Calculated properties

orthorhombic AuCo2Fe2Ti [No. 44]
functional: PBEsol+SOC
remark: doubtful
density of states within about 0.4 eV of the Fermi energy: 0.929 states/eV per atom
highest spin moment of any atom: 2.296 μ_B
maximum absolute local orbital moment: 0.051 μ_B

orthorhombic LaPd [No. 63]
functional: PET-MAD-S 1.6 (machine-learned potential)
atomic volume: 25.3 Å^3/atom

tetragonal O6TaYZr [No. 102]
functional: SevenNet-l3i5 (machine-learned potential)
remark: without LO-TO splitting
top zone-centre optical mode: 777 cm^-1

rhombohedral AlBiLaO6Ru [No. 146], 3 GPa
functional: DFT (PBEsol)
atomic volume: 11.3 Å^3/atom

FrInO2 [I-42d]
functional: DFT (PBEsol)
B0: 49 GPa

rhombohedral PtS6SnTi [No. 146], 4 GPa
functional: HSE06+D3(BJ)
atomic volume: 18.1 Å^3/atom

rhombohedral Cd4SSe2Te [No. 160], (10-10) plane strained biaxially by -1%
functional: MACE-MPA-0 (machine-learned potential)
remark: without LO-TO splitting
top zone-centre optical mode: 250 cm^-1

cubic MgO8Y4Zn [No. 216]
functional: MACE-MPA-0 (machine-learned potential)
shear sound speed (polycrystalline): 3.615 km s⁻¹
Debye temperature from elastic wave velocities: 490.7 K